DFT results

NbZr2TiN4 [Pmm2] by PBEsol -> bulk modulus B_0 287 GPa
Sr3In4 [Immm] by PBEsol (remark: doubtful: it relaxed to a cell whose proportions differ from the given one's by over 8%) -> bulk modulus B_0 31 GPa
Cr7Al2 [P-3m1] by PET-OMat-S (machine-learned potential) -> bulk modulus B_0 101 GPa
Zn2Cd3In2S8 [F222] by PBEsol -> bulk modulus B_0 50 GPa
Si7C [I-42m] by PET-OMAD-S (machine-learned potential) -> bulk modulus B_0 109 GPa
GaB3N4 [Cm] by PBEsol -> bulk modulus B_0 303 GPa
ScRuNiIn [F-43m] by HSE06 -> bulk modulus B_0 152 GPa
WNi3In2 [P4/mmm] by LDA -> bulk modulus B_0 189 GPa
Li2BiAsO6 [C2] by PBEsol -> bulk modulus B_0 83 GPa
CaCu2P2 [P-3m1] by PBEsol -> bulk modulus B_0 90 GPa
Pt2FePd5 [I4/mmm] by EAM (force field) -> bulk modulus B_0 239 GPa
Rb4H3Cl [Pm-3m] by r2SCAN -> bulk modulus B_0 14 GPa